DFT (LDA) gives ordered Ba0.5Sr0.5TiO3 (space group Fm-3m) a K0 of 196 GPa.

DFT (PBEsol) gives a neutral Zr vacancy in monoclinic ZrO2 (space group P21/c) (24-atom cell) (remark: doubtful) a total spin magnetic moment of the cell of 4 Bohr magnetons and a highest spin moment of any atom of 0.712 Bohr magnetons.

DFT (PBE) predicts that a (001)-oriented surface of MnS2 (space group Pa-3) (11.0-Å-thick slab) has a magnetization M of 0.67 μB/atom.

DFT (PBE) gives a neutral Sb interstitial in CuPt-ordered Ga2AsSb (space group R3m) (28-atom cell, from the pure elements) (remark: doubtful: it includes the strain energy of another functional's geometry) an E_form of 3.66 eV.

DFT (PBE) predicts that a two-dimensional (2D) nanosheet of MoS4Ta (space group Pmmn) (1 monolayer) (remark: doubtful: it includes the strain energy of another functional's geometry) has an enthalpy of formation of -1.02 eV/atom.

DFT (PBE) predicts that BLaNNi (space group P4/nmm) has a mean density of states in a window of roughly ±0.2 eV centred on EF of 0.449 states/eV per atom.

r2SCAN+rVV10 gives Al_Zn in ordered LiCd0.5Zn0.5P (space group R3m) (in-plane biaxial strain of +2%, (0001) orientation (pseudocubic {111}), 1-in-4 substitution) a theoretical max. energy gap near EF of 1.395 eV and a theoretical energy separation between the highest filled and lowest empty states of 0.000 eV.

DFT (PBE) gives Ge_Si^{×} in CGe2Si (space group P-4m2) (32 atoms/cell) a mean density of states in a window of roughly ±0.4 eV centred on EF of 0.065 states/eV per atom.